Calculated properties

With r2SCAN, we obtain for the Mg-Cu-Au compound MgCu3Au4 (No. 51) a mean Bader basin volume V_Bader of Mg of 5.2 Å3, a mean Bader basin volume V_Bader of Cu of 11.7 Å3 and a mean Bader basin volume V_Bader of Au of 20.2 Å3.

Calculations on the Mg-Ir-Pt compound Mg7IrPt2 (No. 156) with r2SCAN yield a density of states at the Fermi level of 0.32 per eV per atom.

Calculations on the La-Co-Ag-Zn compound La2CoAgZn (No. 123) with r2SCAN yield a net spin moment of 0.0 μB/atom.

With r2SCAN+rVV10, we obtain for In2SnSe4 (P-42m) a V/N of 32 Å3/atom.